Calculated properties

Mn2SeTe, sheet | optB88-vdW (remark: not the ground state; doubtful) | E_vac − E_F 5.1 eV
HfTiSe2Te2, sheet | HSEsol (remark: doubtful: this k-mesh is coarse for a metal) | E_vac − E_F 4.9 eV
MoTaSeTe3, 2D form | DFT-PBEsol (remark: doubtful) | E_vac − E_F 5.1 eV
TiZr3Se4Te4, 2D form | hybrid DFT (HSE06) | E_vac − E_F 4.9 eV